DFT results

| formula | case | theory | result |
|---|---|---|---|
| ZrO2 (polar orthorhombic, Pca2_1) co-doped with Y on 12.5% and Si on 6.25% of cation sites, with charge-compensating vacancies on 3.12% of the O sublattice | no applied stress, one SQS realization with cell contents Zr26Y4Si2O62 | r2SCAN+rVV10 | volume per cation site 34.21 Å³; mean polar displacement of the anions from their fluorite sites 0.230 Å |
| polar orthorhombic (Pca21) ZrO2 with Gd on 6.25% of the cation sites and compensating vacancies on 1.56% of the O sites | (111) film at -1% biaxial strain, one quasi-random Zr30Gd2O63 cell | r2SCAN+rVV10 | volume per cation site 34.08 Å³; mean polar displacement of the anions from their fluorite sites 0.262 Å; mean in-plane stress (positive if tensile) -3.1 GPa |